Calculated properties

* LiBeBi in P4/nmm: GW (G0W0 from PBE) theoretical band gap 0.88 eV
* TlCdLaMoO6 in F-43m: DFT-PBE theoretical band gap 1.84 eV